DFT results

crystal; space group; system; method; remark; result
bare (110) face of NiAl; -; "C atom (bonded to O and Co, and to Ni of the surface; one of 2 alike) of intact adsorbed CoCp(CO)2, coverage 1.08 × 10¹⁴ cm⁻²"; PBEsol ΔSCF on r2SCAN+rVV10 geometries; its lab check passed, but had no case like this; C 1s core-level binding energy relative to E_F (calibrated against one experimental peak) 285.85 eV
(2×1)-reconstructed Si(100) surface with one Si–OH and one Si–H per dimer, all Si–OH on the same side of the row; -; Hf atom (bonded to 4 F, and to 2 O of the surface) of intact adsorbed HfF4, coverage 0.85 × 10¹⁴ cm⁻²; r2SCAN ΔSCF on r2SCAN+rVV10 geometries; "not checked against measurements; less sure, as electrons probably drifted into a level that the hole pulls down; less sure for a transition metal in a compound"; "E_B(Hf 4f7/2) − E_B(Hf 4f7/2 of Hf bonded to 4 F in gas-phase HfF₄) -3.34 eV; final-state term of ΔBE(Hf 4f7/2) vs. gas-phase HfF₄ (reference Hf bonded to 4 F) -1.87 eV"
clean (0001) surface of ruthenium; -; "reaction RuCpEt(CO)2 → Ru(C5H5)Et(CO)* + CO* (RuCpEt(CO)2 = dicarbonyl(cyclopentadienyl)(ethyl)ruthenium) at a full inhibitor layer of aniline (bound by aniline → C6H6N* + ½ H2; 1.9 per nm²), less one molecule per cell,, 1.57 nm² supercell"; r2SCAN+rVV10; not checked against measurements; "E_TS relative to the separated reactants -3.02 eV; surface reaction barrier starting from the adsorbed state 0.18 eV; inhibitor-induced shift in transition-state energy (inhibited minus uninhibited surface, each at its best site) 0.15 eV; reaction energy before product desorption, relative to the separated reactants -3.57 eV"
elementary step CH₃C(O)CC(CH₃)O* → CH₃C(C)O* + CH₃CO* on the Ru/Si-terminated (110) surface of RuSi in the CsCl structure type; -; -; rev-vdW-DF2; not checked against measurements; reaction energy with each species adsorbed separately 0.50 eV
alpha-phase Al₂O₃ with a clean exposed (0001) plane; -; ordered monolayer of C6H6O (R-OH → RO* + H*, R = phenyl, H* on a surface anion), 3.41 molecules/nm², 2 per cell; rev-vdW-DF2; this kind of calculation missed its lab check; monolayer thickness (top atom of the uncoated surface to top atom of the molecules, excluding H) 4.5 Å
dissociation of adsorbed Hacac into adsorbed acac and H on Mo(110); -; Hacac: acetylacetone (enol), acac: acetylacetonate; harmonic transition-state theory on r2SCAN+rVV10//rev-vdW-DF2; the same calculation in rev-vdW-DF2 missed its lab check on barriers; "log10(k_f/s⁻¹) at 200 °C 8.1; log10(k_f/s⁻¹) at 300 °C 9.1; log10(k_f/s⁻¹) at 400 °C 9.8; lg(k_rev/s⁻¹) at 300 °C, site-normalised, unit coverages -3.5; log10 of the reaction probability per incident gas molecule at 300 °C 0.0"
initially bare bixbyite Y2O3(111), after adsorbing 1.5 HCl per nm²; -; 1.94 nm² cell; r2SCAN+rVV10; -; "mean Bader charge per added hydrogen atom bonded to 1 O 0.57 e; mean H-O bond distance for added H coordinated to 1 O 0.961 Å"
formerly bare TiN(100) after exchanging 5.6 N per nm² for O at 2 O per N; -; 0.71 nm² surface cell; r2SCAN+rVV10; "a rebuilt layer, which a real surface needn't reach; from a provisional projection"; "initial mean ICOHP of intact Ti–N backbonds, surface Ti later bonded to 1 added O -3.19 eV; avg. ICOHP (Ti–N back bonds, intact), after modification, surface Ti bound to 1 added O -3.17 eV"
amorphous InGaZnO_x (In/Ga/Zn molar ratio 2/2/1); -; "In atom (bonded to 6 O; to 5 O without the defect; 3.18 Å from the defect) at interstitial H (charge -1; as a hydroxyl; nearest metals Ga at 2.5 Å, In at 2.7 Å, Ga at 3.2 Å, In at 3.2 Å and Ga at 3.5 Å)"; r2SCAN; "such values missed their lab check, which had only other elements; a learned potential made the glass; it may ionize in a larger cell; metals trap two of the electrons, and in HSE06 such forms are almost never as stable as charge +1; includes a lasting rearrangement of the glass"; "QCC C_Q for In-115 186 MHz; electric field gradient asymmetry parameter 0.66"
HfZrO4; Pc; Cu on Hf's site, polar orthorhombic phase, Hf and Zr in alternate (001) planes, charge -1, spin 1, about C1 symmetry, nucleus: Cu with 5 O at 1.93 to 2.09 Å, part of the defect and with the most spin; PBEsol on HSE06 geometries; "transition-metal guests' couplings missed their lab check; the orbital term is left out, and may be large"; axial hyperfine parameter b of copper-63 (A∥ = a_iso + 2b) 20.1 MHz
SiCl3N(C(CH3)(NCH(CH3)2))(CH(CH3)2) adsorbed on Co/Si-terminated CoSi2(110); -; -; r2SCAN+rVV10//rev-vdW-DF2; "the same calculation in rev-vdW-DF2 missed its lab check; a lower, chelated state may have been missed"; "surface binding energy of the adsorbate, E_b (negative if bound) -0.58 eV; formation energy referenced to gas-phase CH₄, NH₃, SiH₄, HCl and H₂ 3.93 eV"
gaseous Hf(SH)2; -; name: bis(sulfanyl)hafnium; ωB97M-V//ωB97X-D3(BJ); not checked against measurements; "VIE 7.64 eV; adiabatic ionisation potential (AIP) 7.22 eV; EA (vertical) 1.02 eV; EA_ad 1.13 eV; first VDE of the corresponding monoanion 1.20 eV"
reaction RhF(a) → Rh(a) + F(a) on RhAl(110) with a mixed Al/Rh termination; -; -; rev-vdW-DF2; this method puts whole depositions too far uphill; reaction energy with each species adsorbed separately -0.54 eV
PtAl; #198; free-standing wire, 0.8 nm across and running along [110],, modeled as a periodic Al₁₂Pt₁₂ cell of 24 atoms; r2SCAN; this method missed its lab check on elements' work functions; work function 4.70 eV
amorphous ternary oxide containing gallium and zinc in a mole ratio of 5 to 1; -; "Ga atom (bonded to 5 O; 3.04 Å from the defect) at an O vacancy holding one H (charge -1; as H on metal; the missing O was bonded to 3 Ga; nearest metals Ga at 1.3 Å, Ga at 2.0 Å, Ga at 2.4 Å, Ga at 3.0 Å and Ga at 3.5 Å)"; r2SCAN; "not checked against measurements; a learned potential made the glass; metals trap two of the electrons, and in HSE06 such forms are almost never as stable as charge +1; without the cell's charged background, about 0.2 eV higher per unit of positive charge; with the core hole its sign may differ"; "Ga 1s XPS binding energy shift (initial-state approximation) referenced to the mean of all Ga sites in the defect-free film -0.09 eV; initial-state Ga 1s core-level shift (CLS) from the same atom's binding energy in the pristine structure -0.15 eV"
m-hafnium(IV) oxide; -; As substitutional on Hf (As_Hf), charge 0, spin 1/2, about C1 symmetry, nucleus: O with 3 Hf at 2.12 to 2.19 Å, 2.46 Å from the atom with the most spin; HSE06; this charge is never the stable one; "isotropic hyperfine interaction with the oxygen-17 nucleus -61.0 MHz; ¹⁷O dipolar hyperfine coupling T (A∥ = a_iso + 2T) -20.8 MHz; eQV_zz/h at the ¹⁷O nucleus -1.81 MHz; asymmetry parameter η 0.27; ∫(ρ↑ − ρ↓) dV over the atom's Voronoi cell 0.131 electrons; integrated s spin density inside the atomic PAW sphere 0.008 electrons"
wurtzite Ga₀.₇₅Sc₀.₂₅N containing 4.17 at.% indium relative to total cations; -; zero external stress, single Ga₃₄Sc₁₂In₂N₄₈ SQS cell, concerted ferroelectric switching via layered hexagonal geometry; LDA; "the same calculation in r2SCAN+rVV10 missed its lab check; real films switch at far lower fields"; "theoretical intrinsic coercivity from the steepest slope of the polarization-reversal path, forward 23.9 MV/cm; theoretical intrinsic coercivity from the steepest slope of the polarization-reversal path, backward 23.8 MV/cm"
hexagonal La2O3; P-3m1; Al on La's site, charge -1, spin 1/2, about Cs symmetry, nucleus: Al with 4 O at 1.79 to 1.81 Å, part of the defect, 3.92 Å from the atom with the most spin; DD-PBE0 on HSE06 geometries; the cell is far too small for this state; "e²qQ/h of ²⁷Al 8.75 MHz; ∫(ρ↑ − ρ↓) dV over the atom's Voronoi cell 0.004 electrons"
wurtzite MgO with 5 Be for Mg in 16 formula units; -; one quasi-random cell, stress-free; r2SCAN+rVV10; "not checked against measurements; the wurtzite cell's phonons weren't tested"; energy relative to the rock-salt phase 18.4 meV per formula unit
gas-phase reaction RuO4 + SiH(OSiH3)3 → RuH(O)3(OSi(OSiH3)3); -; "second reactant: a molecular model of a hydride; surface modeled: silica"; ωB97M-V//ωB97X-D3(BJ); -; "Eckart tunnelling factor κ at 100 °C for the highest TS 1; Eckart tunnelling factor κ at 200 °C for the highest TS 1; Eckart tunnelling factor κ at 300 °C for the highest TS 1; Eckart tunnelling factor κ at 400 °C for the highest TS 1"
reaction Ni(tmeda)* → Ni(CH3N(CH3)CH2CHN(CH3)CH3)* + H* on Ni-terminated δ-Ni2Si(100) (axes b < a < c); -; tmeda: tetramethylethylenediamine; harmonic transition-state theory on RPBE//rev-vdW-DF2; the barrier may be too low, as DFT didn't follow the whole path; "log10(k_f/s⁻¹) at 200 °C 2.2; log10(k_f/s⁻¹) at 300 °C 4.1; log10(k_f/s⁻¹) at 400 °C 5.4; lg(k_rev/s⁻¹) at 300 °C, site-normalised, unit coverages 6.0"
an isolated pair of neutral V and Re atoms; -; lowest electronic state found, relative to the separate atoms; scalar-relativistic PBE0; not checked against measurements; "V(r = 0.7 Å) 662.2 eV; V(r = 0.8 Å) 371.3 eV; V(r = 0.9 Å) 212.1 eV"
rutile-type TiO₂ with 2 substitutional Al on the Ti sublattice and 1 vacancy on the O sublattice per 8-formula-unit cell; -; most stable candidate in the search, (101) layer of P1 symmetry locked in plane to the MoO₂ lattice, rutile prototype axes; LDA; "not checked against measurements; the cell is polar, so this may be a frozen ferroelectric's response; undoped rutile TiO2 comes out much too soft; includes local shifts around the defects"; polarization estimated from nominal ionic charges 19.5 μC/cm²
orthorhombic germanium(II) selenide; -; interstitial H atom (Hᵢ); r2SCAN+rVV10 with HSE06 band edges; -; "(−/+) defect level above the top of the valence band 0.88 eV; (−/+) defect level below the bottom of the conduction band 0.48 eV"